Simulation summary

## Al-terminated NiAl(100) with subsurface interstitial F, 1.5 × 10¹⁴ F atoms/cm², most stable position in the 2.15–4.3 Å depth range
BEEF-vdW on rescaled rev-vdW-DF2 geometries results
remark: the same calculation in rev-vdW-DF2 missed its lab check on pure metals; the clean slab may be magnetic
absorption energy E_abs of F referenced to HF(g) − 1/2 H2(g) (negative when exothermic): 2.74 eV

## Si2H6* → SiH3SiH2* + H* over Si-terminated Mo3Si(110) in the presence of 3.7 N(CH3)2 per nm², surface cell area 1.35 nm²
optB88-vdW//rev-vdW-DF2 results
remark: not checked against measurements; the layer rearranges into a higher form than its reference, and a lower one may exist; an adsorbate has partly split; an adsorbed state may be short-lived; the search may have missed a lower arrangement of the layer
energy change of the surface reaction, each species adsorbed on its own: -0.18 eV

## reaction Ir(MeCp)(cod)* → Ir(MeCp)* + cod* on Ir(211) precovered with 1.1 (MeCp) per nm², 1.82 nm² cell, cod: 1,5-cyclooctadiene
RPBE//rev-vdW-DF2 results
remark: DFT didn't follow the whole path
apparent activation barrier, referenced to the gas-phase reactant: 0.93 eV

## decomposition of H2O2* to OOH* + H* over Mo(110) in the presence of coadsorbed cyclopentadienyl (Cp) at 2.3 nm⁻², surface cell area 1.75 nm²
RPBE//rev-vdW-DF2 results
remark: only an estimate, as no saddle converged; a reactant or product has no intact minimum
apparent activation barrier, referenced to the gas-phase reactant: -0.41 eV

## interstitial H near the interface of Al2O3 on Ge(001), 2.2 Å into the amorphous Al2O3 from interface 2, the lower (001) face of Ge against Al2O3, bonded to 1 O at charge +1, bonded to 1 O at charge -1
TASK results
remark: one site in one model; the H stays a proton, with its electrons on the stack's own atoms; the same calculation in HSE06 missed its lab check
defect effective U parameter centered on charge state 0: -1.50 eV

## Si/V(110) (single adatom)
DFT-PBEsol results
remark: not checked against measurements
Eb of the adatom relative to the free atom (negative = bound): -5.439 eV

## amorphous gallium-zinc oxide (1:5 Ga:Zn), O atom (neighbours Ga at 1.94 Å (which has 3 O), Zn at 1.99 Å (4 O), Zn at 2.04 Å (4 O), Zn at 2.05 Å (4 O); 3.47 Å from the defect) at an O vacancy holding one H (charge -1; as H on metal; the missing O was bonded to 1 Ga and 3 Zn; nearest metals Ga at 1.6 Å, Zn at 1.7 Å, Zn at 2.1 Å, Zn at 2.2 Å and Zn at 3.0 Å)
LAK on r2SCAN geometries results
remark: such values missed their lab check; a learned potential made the glass; it may ionize in a larger cell; metals trap two of the electrons, and in HSE06 such forms are almost never as stable as charge +1
¹⁷O quadrupole coupling constant (C_Q): 1.70 MHz
quadrupolar asymmetry: 0.19

## amorphous InGaZnO_x (In/Ga/Zn molar ratio 5/1/6), O atom (bonded to 2 In and 1 Zn; to 3 In and 1 Zn without the defect; 3.37 Å from the defect) at interstitial H (charge +1; as a hydroxyl; nearest metals In at 2.6 Å, In at 2.6 Å, Zn at 2.7 Å, Zn at 2.7 Å and In at 3.0 Å)
HSE06 on r2SCAN geometries results
remark: such values missed their lab check; a learned potential made the glass
¹⁷O quadrupole coupling constant (C_Q): 1.35 MHz

## rhombohedral AlLaO3, Si replacing O (Si_O)
DFT-HSE06 results
remark: r2SCAN misplaces the host's 4f levels; the host's gap may be too narrow
(4+/2+) thermodynamic transition level above the valence band edge: 3.40 eV
(4+/2+) thermodynamic transition level below the conduction band edge: 2.08 eV
(2+/0) thermodynamic transition level above the valence band edge: 3.64 eV
(2+/0) thermodynamic transition level below the conduction band edge: 1.84 eV

## V_Si near the Si3N4/Si(001) interface, 5.4 Å into the Si from interface 1, at a site bonded to 4 Si
TASK results
remark: one site in one model; the same calculation in HSE06 missed its lab check
0/-1 trap level above the silicon valence band edge: 0.82 eV
-1/-2 trap level above the silicon valence band edge: 0.99 eV

## a shorted capacitor of polar (Pca21) Hf0.5Zr0.5O2 (111) between Ir(111) electrodes, 6 cation planes thick, ordered alloy, fcc Ir strained to fit the film, abrupt single-domain model, polarization counted from cubic fluorite, with 1 O added for each outermost cation at its top interface, polarized away from the top interface, planes counted from the interface that the polarization points away from
r2SCAN+rVV10 results
remark: not checked against measurements
cation–anion polar displacement along the film normal in cation plane 1: 0.11 Å
cation–anion polar displacement along the film normal in cation plane 2: 0.11 Å
cation–anion polar displacement along the film normal in cation plane 3: 0.12 Å
cation–anion polar displacement along the film normal in cation plane 4: 0.12 Å
cation–anion polar displacement along the film normal in cation plane 5: 0.12 Å
cation–anion polar displacement along the film normal in cation plane 6: 0.17 Å

## ZB AsGa, Se replacing As complexed with a H interstitial defect (Se_As–H_i), charge +1, spin 1/2, about C3v symmetry, nucleus: As with 4 Ga at 2.44 to 2.45 Å, 8.56 Å from the atom with the most spin, mean of 3 alike
DD-PBE0 on HSE06 geometries results
remark: this charge is never the stable one
CQ(⁷⁵As): -6.57 MHz
integrated spin magnetization in the atom's Voronoi volume: 0.013 electrons

## TiO2(001) (anatase, hydroxylated, terminal OH at 4.7 nm⁻²), C atom (bonded to 2 H and 2 C; one of 2 alike) of intact adsorbed butanal, adsorbed at a surface density of 0.78 × 10¹⁴ per cm²
r2SCAN+rVV10 results
remark: the real surface's full reconstruction is left out; at best metastable, as a reacted form is lower; a bond of the surface opens
d(C–H): 1.10 Å
bonded C–C distance: 1.52 Å
Δz above the uppermost heavy atom of the adsorbate-free surface: 1.8 Å

## amorphous InGaZnO_x (In/Ga/Zn molar ratio 2/1/3), 90 O atoms, melt-quench model no. 5, without defects
DFT-r2SCAN results
remark: such values missed their lab check; a learned potential made the glass
mean abs(C_Q) of O-17 over all sites: 3.18 MHz
mean abs(C_Q) of ¹⁷O (31 sites, O–metal CN = 3): 4.57 MHz
mean abs(C_Q) of ¹⁷O (58 sites, O–metal CN = 4): 2.48 MHz

## 4H-CSi, P replacing Si complexed with a missing Si atom (P_Si–v_Si), hk configuration on Si sites, total magnetic moment 2 μ_B for q = -1 and 1 μ_B for q = -2
DFT-r2SCAN results
remark: such values missed their lab check
reorganization energy in charge state -1, from the optimized geometry of charge state -2: 0.29 eV
electron–phonon coupling strength (Huang–Rhys factor) in charge state -1, from the geometry of charge state -2: 3.9
effective phonon energy ħΩ in charge state -1, along the -1/-2 configuration coordinate: 64 meV
reorganization energy in charge state -2, from the optimized geometry of charge state -1: 0.26 eV
electron–phonon coupling strength (Huang–Rhys factor) in charge state -2, from the geometry of charge state -1: 3.4
effective phonon energy ħΩ in charge state -2, along the -1/-2 configuration coordinate: 66 meV

## InGaZnO4 (amorphous), O atom (of those within 4 Å) whose 1s level changes most at an O vacancy holding one H (charge -1; with two electrons trapped on metals)
HSE06 on r2SCAN geometries results
remark: such values missed their lab check; a learned potential made the glass; most sites may ionize in a larger cell; some sites aren't minima in HSE06; some sites include a lasting rearrangement of the glass; most sites are probably less stable than at charge +1
mean magnitude of the ¹⁷O quadrupolar coupling constant C_Q over 66 sites: 4.00 MHz
smallest absolute ¹⁷O quadrupole coupling constant C_Q among 66 sites: 1.24 MHz
largest absolute ¹⁷O quadrupole coupling constant C_Q among 66 sites: 6.53 MHz
spread (1 s.d.) in the absolute value of the nuclear quadrupole coupling constant C_Q of ¹⁷O among 66 sites: 1.28 MHz
unsigned ¹⁷O QCC (C_Q), avg. of the 6 O(2 Ga, 1 Zn) sites: 4.64 MHz
unsigned ¹⁷O QCC (C_Q), avg. of the 5 O(1 Ga, 2 Zn) sites: 4.16 MHz

## monoclinic HfO2 (#14), Sr replacing Hf complexed with a H interstitial defect (Sr_Hf–H_i), charge 0, spin 1/2, about C1 symmetry, nucleus: Hf with 7 O at 2.03 to 2.28 Å, 3.91 Å from the atom with the most spin
PBEsol on HSE06 geometries results
remark: this charge is never the stable one
integrated spin magnetization in the atom's Voronoi volume: 0.008 electrons

## amorphous InGaZnO_x (In/Ga/Zn molar ratio 3/2/1), O atom (bonded to 2 In and 2 Ga; 2.75 Å from the defect) at an O vacancy (charge 0; the missing O was bonded to 1 In and 2 Ga; nearest metals Ga at 1.5 Å, In at 1.9 Å, Ga at 2.2 Å, Ga at 3.4 Å and Ga at 3.5 Å)
DFT-r2SCAN results
remark: such values missed their lab check; a learned potential made the glass
¹⁷O quadrupole coupling constant (C_Q): 3.22 MHz
quadrupolar asymmetry: 0.39

## Al diffusion along the Σ7 (21-30)[0001] symmetric tilt grain boundary in hcp Ru
DFT-PBEsol results
remark: the same calculation in r2SCAN missed its lab check; may depend on the cell's width
activation energy difference relative to bulk diffusion, along the easiest direction: -2.43 eV
lowest grain-boundary diffusion activation energy relative to bulk, including the segregation energy: -3.28 eV

## HBr/TaC(100), clean surface, coverage 0.78 per nm², reacted: split into Br (on Ta) and H (on Ta), 1 Br-H bond opened
r2SCAN+rVV10 results
shortest Br_ads–Ta_surf bond distance: 2.57 Å
shortest H_ads–Ta_surf bond distance: 1.81 Å

## silicon (100)-(2×1) with a single hydrogen on each dimer atom, etch step I(g) → I (on its neighbour Si), with the surface's Si-Si (the named bond) parted, and Si-H formed (the first reaction of I• near the Si-Si dimer bond of (*Si)2(*SiH)SiI), 1.18 nm² surface cell
r2SCAN+rVV10 results
remark: this method missed its lab check on barriers; a barrierless path may exist; another bond may react more easily; semilocal DFT tends to lower or remove radicals' barriers; the etchant has already bound at the start; the saddle covers only part of the step; the saddle may be that of another motion
reverse barrier: 0.36 eV

## reaction Ru(EtCp)2* → Ru(cyclo[C(CH2CH2)CHCHCHCH])(EtCp)* + H* on Al/Ru-terminated RuAl(110)
RPBE//rev-vdW-DF2 results
remark: the reactant is unbound in this method, so this means little
transition-state energy relative to the adsorbed reactant: 1.01 eV

## the aqueous cleavage of the Si-H bond of Si(OH)-H on an edge of a ten-atom cage cut from silicon and capped with H, as on a (100) face (a cluster model of silicon) by NH2O⁻, 3 further explicit waters, etchant at 1 mol/L, associative path
ωB97M-V/SMD//B3LYP-D4 results
remark: this method missed its lab check
ΔGRC relative to isolated reactants (T = 25 °C): -21.1 kJ/mol
activation free energy ΔG‡ from the isolated reactants to TS1 at 25 °C (H transfer with formation of the Si-O bond): 15.9 kJ/mol
ΔGIM relative to the sum of the isolated reactants (adduct intermediate, T = 25 °C): -18.9 kJ/mol
free energy of the second transition state (Si–H bond breaking with 2 hydrogen transfers) with respect to the isolated reactants at 25 °C: 30.9 kJ/mol
Gibbs free energy of the product complex relative to the separated reactants at 25 °C: -95.6 kJ/mol

## oxygen interstitial close to the amorphous HfO2/amorphous InGa3Zn2O8 interface, inside the amorphous HfO2 film, 4.1 Å off interface 2, 0 state bonded to 2 hafnium and 1 oxygen, -2 state bonded to 5 hafnium
HISS results
remark: one site in one model; not converged with the cell's size; its depth differs with its charge; the same calculation in HSE06 missed its lab check
(0/-2) charge transition level above the VBM of amorphous InGa3Zn2O8: 2.34 eV

## amorphous gallium-zinc oxide (2:1 Ga:Zn), O atom (bonded to 1 Ga and 2 Zn; 3.23 Å from the defect) at an O vacancy (charge +2; the missing O was bonded to 3 Ga; nearest metals Ga at 1.7 Å, Ga at 1.9 Å, Ga at 2.5 Å, Ga at 3.3 Å and Zn at 3.3 Å)
DFT-r2SCAN results
remark: such values missed their lab check; a learned potential made the glass; includes a lasting rearrangement of the glass; the sign means little, as η is near 1
¹⁷O quadrupole coupling constant (C_Q): -3.20 MHz
quadrupolar asymmetry: 0.95

## wurtzite AlN (#186), Si replacing Al complexed with Ti replacing Al (Si_Al–Ti_Al), charge -1, spin 3/2, about C1 symmetry, nucleus: Al with 4 N at 1.84 to 1.95 Å, 2.9 Å from the atom with the most spin
DFT-HSE06 results
quadrupole coupling constant CQ(²⁷Al): -6.44 MHz
η_EFG: 0.16
integrated spin magnetization in the atom's Voronoi volume: 0.115 electrons
Ns↑ − Ns↓ in the atom's PAW sphere: 0.001 electrons
p-orbital spin population in the atom's PAW sphere: 0.013 electrons
d-projected spin magnetization within the atom's PAW sphere: 0.013 electrons

## γ-InSe (R3m) doped with N on 6.25% of the Se sites (1.1×10²¹ cm⁻³), bulk layered crystal, periodic array of neutral dopants, site beside 3 In (in its layer's upper half, along z), at the undoped r2SCAN+rVV10 lattice, site symmetry 3m
r2SCAN+rVV10 results
remark: not checked against measurements; another form is close in energy, and other methods may prefer it
average first-shell distance around nitrogen: 2.173 Å
displacement of the N atom from its ideal lattice site: 0.64 Å
total moment μ_tot per dopant: 0.98 μ_B
mean radius R1 of the replaced atom's first coordination shell in the dopant-free host: 2.645 Å
mean stress-free linear lattice strain: -0.772 %
relative change in lattice parameter c on relaxing the cell: -0.791 %

## Al3Ni2 (#164), bound He–vacancy pair, with the vacancy on the Al site,, lowest-energy Al site, He coordinated by 5 Ni and 3 Al
DFT-r2SCAN results
He vibrational energy ħω (lowest of three modes, frozen host lattice): 37 meV
intermediate ħω of the three localized He modes in a rigid host lattice: 37 meV
highest of the three localised-mode energies of helium (frozen host): 40 meV

## gaseous CoFCl2, name: dichlorofluorocobalt
G0W0@ωB97X-D3(BJ)//ωB97X-D3(BJ) results
remark: not checked against measurements
negative of the energy of occupied level 13 relative to vacuum, counted from the highest, degenerate levels grouped: 14.7 eV
negative of the energy of occupied level 14 relative to vacuum, counted from the highest, degenerate levels grouped: 14.9 eV
negative of the energy of occupied level 15 relative to vacuum, counted from the highest, degenerate levels grouped: 14.9 eV
negative of the energy of occupied level 16 relative to vacuum, counted from the highest, degenerate levels grouped: 15.1 eV
negative of the energy of occupied level 17 relative to vacuum, counted from the highest, degenerate levels grouped: 16.0 eV
negative of the energy of occupied level 18 relative to vacuum, counted from the highest, degenerate levels grouped: 16.7 eV

## amorphous In-Ga-Zn oxide (In:Ga:Zn = 10:1:1), O atom (bonded to 4 In; 2.85 Å from the defect) at an O vacancy holding one H (charge +1; as H on metal; the missing O was bonded to 2 In and 1 Ga; nearest metals In at 1.8 Å, In at 2.2 Å, Ga at 2.8 Å, In at 3.2 Å and In at 3.6 Å)
DFT-r2SCAN results
remark: such values missed their lab check; a learned potential made the glass
¹⁷O quadrupole coupling constant (C_Q): -2.26 MHz
quadrupolar asymmetry: 0.74

## ScF3(100) (5-fold-coordinated site), ligand transfer F* + AlCl2(CH3) → Cl* + AlFCl(CH3), which hands Cl to a top Sc atom (originally bonded to 5 F), 1.62 nm² surface cell
r2SCAN+rVV10 results
remark: not checked against measurements
adsorption energy before reaction (negative if bound): -3.01 eV
reaction energy from the separated reactants to the separated products: -0.20 eV

## alpha-Ge, substitutional O dopant (O_Ge), at the measured lattice, charge -1, C2v symmetry, local vibrational mode: the 2nd highest of 2
DFT-r2SCAN results
harmonic vibrational wavenumber: 319 1/cm
harmonic frequency calculated in the 64-atom host supercell with one k-point: 313 1/cm
harmonic vibrational frequency with ¹⁸O substituted for ¹⁶O at the defect O atom: 313 1/cm